DFT results

r2SCAN gives Hf₈O₁₅ (space group P1) (no spin) a heat of formation of -3.7 eV atom⁻¹.
r²SCAN+rVV10 gives BaSiO₃ (barium metasilicate) (space group P4mm) a magnetic moment of 0.0 Bohr magnetons per atom.
HSE06+D3 predicts that Sn₂BaO₃ (space group C2/c) has a heat of formation of -1.9 eV atom⁻¹.
HSE06 predicts that Ti₃La₂O₉ (space group C2/m) has a theoretical energy gap of 3.6 eV.
r²SCAN+rVV10 gives CuGeSbTe (space group R3m) a rigidity modulus of 24 GPa and a Young's modulus (Y) of 64 GPa.
r2SCAN predicts that CaRh6SiSb3 (space group P-6m2) has an average volume per atom of 17 Å3/atom.
r2SCAN gives Ta11OsSi24 (space group C2) an average volume per atom of 14 Å3/atom.
r2SCAN predicts that Sm2ZnGa3 (space group Fmmm) has a rigidity modulus of 44 GPa and a Young's modulus (Y) of 111 GPa.
RPA, on RPBE's structures predicts that the ZnNiTb(10-10) surface (space group P-62m) has an adsorption energy of CO in the random phase approximation of -2.03 eV.
r²SCANh predicts that Mn₃Li₂Si₃O₁₀ (space group C2/c) has an average volume per atom of 11 Å3/atom.
r2SCAN gives BiLaCaSrO₆ (space group Pc) a separation between the self-trapped electron level and the bottom of the conduction band of 1.97 eV, an EST (electron) of 0.84 eV and an energy level below the CBM of an electron self-trapped on Bi of 1.97 eV.
r2SCAN gives InFe₁₄Ge (space group P4/mmm) an average volume per atom of 13 Å3/atom.
r2SCAN predicts that SnFe₃Ge (space group R-3m) has a heat of formation of 0.0 eV atom⁻¹.
HSE06 predicts that RaZnC₂O₆ (space group R-3) has a theoretical energy gap of 5.2 eV.
PBEsol gives Zr₃Sc₂N₄ (space group P-3m1) (remark: the magnetic order is undecided) a maximum atomic magnetic moment μ_max of 0.05 μB, a μ0M of 0.04 T and an absolute spin polarisation at the Fermi level of 32 %.
r2SCAN predicts that Ca16AgSi7O32 (space group Cm) has a heat of formation of -3.1 eV atom⁻¹.
HSE06 gives TiLaSbO₆ (space group P312) a heat of formation of -2.7 eV atom⁻¹.
HSE06+D3 gives CdC2Se2O6F6 (space group R-3) a theoretical direct band gap of 5.83 eV, a theoretical E_gap with SO coupling of 5.47 eV, a calculated density of 3.14 g/cc and an E_hull (compound itself excluded from the hull) of 408 meV atom⁻¹.
r2SCAN gives the (103) surface of LaTa2Ir2 (space group I4/mmm) a γ_surf of 1.9 J m-2.
r2SCAN predicts that the Ni₃ZrSi₂(11-3) surface (space group C2/m) (remark: on (11−3), next to Ni and Zr) has a H₂S dissociated-state energy with the fragments next to each other (r2SCAN meta-GGA) of -2.49 eV.
r2SCAN gives the NbZrC₂(10-14) surface (space group R-3m) (slab: large) a hydrogen adsorption energy calculated with the r²SCAN functional of -0.14 eV.
r²SCAN+rVV10 gives MgCu₂Te₂ (space group R-3m) (no spin) a calculated density of 6.23 g/cc and a cohesive energy of the solid of 3.41 eV atom⁻¹.
r²SCAN+U predicts that Mn₇Ba₂₄SbO₄₀ (space group Imm2) (remark: the magnetic order is undecided) has a maximum atomic magnetic moment μ_max of 3.06 μB, a μ0M of 0.02 T and an energy of the lowest non-ferromagnetic order relative to the ferromagnetic state of -2 meV per magnetic atom.
r²SCAN, by a search for non-collinear orders predicts that Mn3GaVSe8 (space group R3m) has a net magnetic moment (non-collinear calculation) of 12.98 μB per formula unit.